DFT results

According to PBEsol, orthorhombic Ca$_{2}$PbTiO$_{6}$ (#31) has a mean atomic volume of 12 Å³ per atom. At the r2SCAN level, ZnSbP (P41212) shows a mean atomic volume of 25 Å³ per atom. At the r²SCAN+rVV10 level, rhombohedral Hg$_{7}$CdInGa$_{15}$O$_{32}$ (#160) shows a mean atomic volume of 12 Å³ per atom. At the r2SCAN level, tetragonal Mn$_{3}$Fe$_{2}$CoNi$_{3}$ (#99) shows a mean atomic volume of 12 Å³ per atom. According to r²SCAN+rVV10, Hf3N2 (Immm) has a mean atomic volume of 14 Å³ per atom. At the r2SCAN level, rhombohedral Bi$_{2}$Mg$_{4}$O$_{9}$ (#167) shows a mean atomic volume of 12 Å³ per atom. According to r2SCAN, tetragonal Mg$_{6}$Zn$_{2}$TeSe$_{2}$S$_{5}$ (#115) has a mean atomic volume of 24 Å³ per atom. At the r2SCAN level, hexagonal Zr$_{2}$AlB$_{2}$ (#187) shows a mean atomic volume of 15 Å³ per atom.